First-principles data

Al:HfO2, tetragonal P42/nmc, 6.25% cation-site substitution with 1.56% compensating and 1.56% additional uncompensated O-site vacancies, relaxed lattice parameters and positions (zero stress), one Hf30Al2O62 SQS, no configurational averaging
functional: r²SCAN
remark: not checked against measurements; the tetragonal cell is distorted, and is tetragonal only on average
shortest axis of the pseudocubic unit cell: 5.054 angstrom
second-longest pseudocubic lattice parameter: 5.055 angstrom
largest of the three pseudocubic cell lengths: 5.174 angstrom

polar orthorhombic (Pca21) ZrO2 with Ba on 3.12% of the cation sites and compensating vacancies on 1.56% of the O sites, clamped to the polar phase's (001) plane at -1% biaxial strain, in its own lowest orientation, one quasi-random Zr31BaO63 cell
functional: r2SCAN+rVV10
remark: not checked against measurements
shortest axis of the pseudocubic unit cell: 5.012 angstrom
second-longest pseudocubic lattice parameter: 5.143 angstrom
largest of the three pseudocubic cell lengths: 5.238 angstrom

monoclinic (P21/c) ZrO2 with In on 3.12% of the cation sites and Nb on 3.12% of the cation sites, stress-free, one quasi-random Zr30InNbO64 cell
functional: PBEsol
remark: not checked against measurements
shortest axis of the pseudocubic unit cell: 5.124 angstrom
second-longest pseudocubic lattice parameter: 5.207 angstrom
largest of the three pseudocubic cell lengths: 5.294 angstrom

tetragonal (P42/nmc) ZrO2 with La on 12.5% of the cation sites and compensating vacancies on 3.12% of the O sites, with the dopants clustered on neighbouring sites, Zr28La4O62 cell at its equilibrium lattice parameters
functional: r2SCAN+rVV10
remark: not checked against measurements; the tetragonal cell is distorted, and is tetragonal only on average
shortest axis of the pseudocubic unit cell: 5.164 angstrom
second-longest pseudocubic lattice parameter: 5.175 angstrom
largest of the three pseudocubic cell lengths: 5.244 angstrom